First-principles data

Formula  Symmetry  System  Method  Result
HfFe2Si2  Pbcm  (011) surface, ending in Hf over Si  r²SCAN  outward shift δz of outer Hf atoms with respect to mid-slab -0.11 Å
ScAu$_{3}$ (001)  No. 59  outermost layer 2 Au, subsurface ScAu  r²SCAN  outward shift δz of outer Au atoms with respect to mid-slab -0.10 Å
Co$_{2}$N (100)  No. 58  outermost layer half a layer of N, subsurface Co  r²SCAN  outward shift δz of outer N atoms with respect to mid-slab -0.16 Å
ZnMn$_{2}$Te$_{4}$ (111)  No. 227  outermost layer half a layer of Mn, subsurface Zn  r²SCAN+rVV10  outward shift δz of outer Mn atoms with respect to mid-slab -0.40 Å
Ta4Nb5In  P4/mmm  (101) surface, ending in TaNb over TaNb and NbIn  r²SCAN  outward shift δz of outer Nb atoms with respect to mid-slab -0.32 Å; outward shift δz of outer Ta atoms with respect to mid-slab -0.36 Å
InZr4N3  P63/mmc  (10-10) surface, ending in In (out of InZr2N2) over 2 Zr (out of Zr4N2), 2 N (out of InZr2N2), InZr2 (out of InZr2N2), Zr2N2 (out of Zr4N2), Zr2N2 (out of InZr2N2) and InZr2N2  r²SCAN  outward shift δz of outer In atoms with respect to mid-slab -0.10 Å
Yb2(C2O4)(HPO3)2·4H2O  P-1  (01-1) surface, ending in H over OH  r²SCAN  outward shift δz of outer H atoms with respect to mid-slab -0.84 Å
Mg2CoRh5B2  P4/mbm  (100) surface, ending in Rh over Mg  r²SCAN  outward shift δz of outer Rh atoms with respect to mid-slab -0.14 Å